Simulation summary

[LDA on rescaled PBEsol geometries] molybdenum disilicide, step along [1-10] on the (110) surface, C11b structure, unreconstructed, one layer high, from the vicinal (3 3 -2) surface with terraces 11.7 Å wide, second lowest-energy edge termination in PBEsol at midway chemical potentials, whose least coordinated atom is Si with 5 neighbours, stoichiometric (remark: such dipoles came out smaller than the few measured ones): step dipole per period along the edge (positive values lower the work function) = -0.230 D
[r2SCAN+rVV10 on rescaled PBEsol geometries] cobalt (space group Fm-3m), open step along [11-2] on the (111) surface, unreconstructed, one layer high, from the vicinal (354) surface with terraces 9.8 Å wide (remark: such dipoles came out smaller than the few measured ones): step dipole per period along the edge (positive values lower the work function) = 0.397 D